Computed values

When tetragonal CuAl2 [I4/mcm] (C16 structure, (110)[001] shear, all other stress components relaxed) is calculated with r2SCAN, the ρv² of the slowest elastic wave under 17.5% shear strain is 34.1 GPa and the ρv² of the slowest elastic wave under 22.8% shear strain is 20.9 GPa.
When cubic GaN [F-43m] (under uniaxial tension along [111], all other stress components relaxed) is calculated with r2SCAN, the ρv² of the slowest elastic wave at 12.5% elongation is 45.9 GPa.
When ZnO [P63mc] (wurtzite structure, under a constant hydrostatic pressure of 8 GPa, in shear on (0001) along [1-100], other stresses relaxed, stress and strain counted from the hydrostatic state) is calculated with r2SCAN, the ρv² of the slowest elastic wave under 28% shear strain is 3.4 GPa.
We ran r2SCAN on cubic NaCl [Fm-3m] (under uniaxial tension along [111], all other stress components relaxed) and found that its ρv² of the slowest elastic wave at 17.5% elongation is 4.6 GPa.
We ran r2SCAN on ZrN [Fm-3m] (in biaxial tension in (110), equal strains in the plane, free along its normal) and found that its minimum acoustic tensor eigenvalue ρv² under 8% biaxial strain is 78.3 GPa.
We ran r2SCAN on monoclinic ZrO2 [P21/c] (baddeleyite, a < b < c, β = 99°, uniaxial tensile stress along [010]) and found that its ρv² of the slowest elastic wave at 10% elongation is 47.2 GPa.
When cubic BaZrO3 [Pm-3m] (cubic perovskite, ideal tensile test along [111], cell free to relax under zero stress in the other components) is calculated with r2SCAN (remark: past the first instability in r2SCAN), the ρv² of the slowest elastic wave at 7.5% elongation is 82.9 GPa, the ρv² of the slowest elastic wave at 10% elongation is 79.2 GPa, the ρv² of the slowest elastic wave at 17.5% elongation is 57.3 GPa, the ρv² of the slowest elastic wave at 27.5% elongation is 25.8 GPa and the ρv² of the slowest elastic wave at 42.5% elongation is -9.3 GPa.
We ran r2SCAN on PtAl2 [Fm-3m] (fluorite-type structure, in shear on (110) along [1-10], other stresses relaxed) (remark: past the first instability in r2SCAN) and found that its ρv² of the slowest elastic wave under 14% shear strain is -14.2 GPa, its ρv² of the slowest elastic wave under 17.5% shear strain is -31.0 GPa, its ρv² of the slowest elastic wave under 28% shear strain is -42.2 GPa and its ρv² of the slowest elastic wave under 42% shear strain is -105.2 GPa.
When TaAl3 [I4/mmm] (D022 structure, in compression along [100], other stresses relaxed) is calculated with r2SCAN, the minimum Christoffel stiffness over all directions and polarizations (10% strain in compression) is 36.2 GPa.
We ran r2SCAN on orthorhombic IrSi [Pnma] (MnP-type cell with c > a > b, [010] shear loading on (100), otherwise stress-free) and found that its ρv² of the slowest elastic wave under 12.2% shear strain is 9.3 GPa.
We ran r2SCAN on cubic HfN [Fm-3m] (pure shear stress on the (110) plane in the [1-10] direction) (remark: past the first instability in r2SCAN) and found that its ρv² of the slowest elastic wave under 10.5% shear strain is 74.0 GPa and its ρv² of the slowest elastic wave under 14% shear strain is 33.3 GPa.
We ran r2SCAN on Ru [Fm-3m] (under a constant hydrostatic pressure of 4 GPa, in tension along [100], other stresses relaxed, stress and strain counted from the hydrostatic state) and found that its ρv² of the slowest elastic wave at 5% elongation is 126.3 GPa.
We ran r2SCAN on tetragonal Sn [I41/amd] (A5-type structure, uniaxial tensile stress along [110], all other stress components zero) and found that its ρv² of the slowest elastic wave at 12.5% elongation is 1.6 GPa.